Calculated properties

1. Au2ZnSn [#59]: DFT-r2SCAN mean Bader basin volume (Au) 22.9 Å³, mean Bader basin volume (Zn) 13.6 Å³, mean Bader basin volume (Sn) 21.1 Å³
2. MnRu6Ga5 [Cmmm]: DFT-r2SCAN mean Bader basin volume (Mn) 9.8 Å³, mean Bader basin volume (Ru) 16.1 Å³, mean Bader basin volume (Ga) 10.8 Å³
3. BaSrAg2 [#225]: DFT-r2SCAN mean Bader basin volume (Ba) 29.3 Å³, mean Bader basin volume (Sr) 22.6 Å³, mean Bader basin volume (Ag) 37.9 Å³
4. MoO2(HPO4)·H2O [#11]: r2SCAN+rVV10 mean Bader basin volume (Mo) 9.0 Å³, mean Bader basin volume (H) 1.7 Å³, mean Bader basin volume (P) 2.8 Å³, mean Bader basin volume (O) 16.5 Å³